First-principles data

| formula | space group | functional | remark | result | measured |
|---|---|---|---|---|---|
| PtMo<sub>2</sub>O<sub>8</sub> | Pnnm, No. 58 | HSE06 | - | calculated least direct gap 3.59 eV; density 4.71 g/cm³; energy above competing phases 30 meV/atom | - |
| BaPa<sub>2</sub>O<sub>6</sub> | C2/m, No. 12 | r2SCAN | - | calculated least direct gap 3.38 eV | - |
| LaBi3Ge5HBO17 | P1 | r²SCANh | - | calculated least direct gap 4.42 eV; density 5.91 g/cm³ | - |
| PtZnAl4As4 | I-4 | HSE06 | - | calculated least direct gap 1.41 eV | - |
| In<sub>3</sub>AsSe<sub>3</sub> | Pm, No. 6 | HSE06 | - | calculated least direct gap 1.07 eV | - |
| Na2SrTeI2 | P4/nmm | HSE06 | - | calculated least direct gap 2.55 eV | - |
| Sc2Hf3Ir3Cu2Sn2Sb3 | R3m | HSE06 | - | calculated least direct gap 1.29 eV | - |
| Tl(OH)F<sub>2</sub>·H<sub>2</sub>O | Cm, No. 8 | HSE06 | - | calculated least direct gap 4.42 eV | - |
| chalcopyrite BeSiN<sub>2</sub> | - | HSE06 | - | calculated least direct gap 4.88 eV; density 3.27 g/cm³ | BeSiN2 (wurtzite, P63mc): density = 3.24 g/cm³ (calculated from lattice parameters, X-ray) |
| BiMgSbO<sub>6</sub> | P-42<sub>1</sub>m, No. 113 | HSE06 | - | calculated least direct gap 1.64 eV | - |
| GeS<sub>2</sub> | P4<sub>2</sub>/nmc, No. 137 | HSE06 | - | calculated least direct gap 2.44 eV; calculated band gap with spin-orbit coupling 2.26 eV | GeS2 (phase not stated): band gap = 3.4 eV |
| Lu3Cu5In2O10 | C2/m | HSE06 | - | calculated least direct gap 2.90 eV; calculated band gap with spin-orbit coupling 2.83 eV | - |
| PbZn<sub>3</sub>S<sub>4</sub> | I-42m, No. 121 | HSE06 | - | calculated least direct gap 3.02 eV; calculated band gap with spin-orbit coupling 1.82 eV | - |
| DyPaO<sub>4</sub> | R-3m, No. 166 | HSE06 | 4f levels left out | calculated least direct gap 4.96 eV | - |
| NaScSi<sub>2</sub>O<sub>6</sub> | C2/c, No. 15 | HSE06 | - | calculated least direct gap 7.25 eV | - |
| Ca6TiO8 | Fm-3m | r2SCAN | - | calculated least direct gap 3.98 eV | - |
| Zn<sub>2</sub>VO<sub>4</sub>F | Pmn2<sub>1</sub>, No. 31 | HSE06 | - | calculated least direct gap 5.29 eV | - |
| LaGaTe<sub>2</sub> | P2<sub>1</sub>/m, No. 11 | r²SCANh | - | calculated least direct gap 1.70 eV; calculated band gap with spin-orbit coupling 1.58 eV; density 6.45 g/cm³; energy above competing phases 43 meV/atom | - |
| Rb<sub>2</sub>CeS<sub>3</sub> | C2/m, No. 12 | HSE06 | - | calculated least direct gap 2.22 eV | - |
| scheelite CaWO<sub>4</sub> | - | r²SCANh | - | calculated least direct gap 5.53 eV; density 6.16 g/cm³; energy above competing phases -138 meV/atom | density = 6 g/cm³ (scheelite, specific gravity of mineral) |
| LiSrSb | Pnma, No. 62 | HSE06 | - | calculated least direct gap 1.21 eV; calculated band gap with spin-orbit coupling 1.03 eV | - |
| Mg<sub>2</sub>Cd<sub>2</sub>OF<sub>6</sub> | Fd-3m, No. 227 | HSE06 | - | calculated least direct gap 4.44 eV; calculated band gap with spin-orbit coupling 4.40 eV | - |
| CuPO<sub>3</sub> | Pnma, No. 62 | HSE06 | - | calculated least direct gap 3.82 eV | - |
| ScAlO<sub>3</sub> | R3c, No. 161 | r2SCAN | - | calculated least direct gap 5.39 eV | - |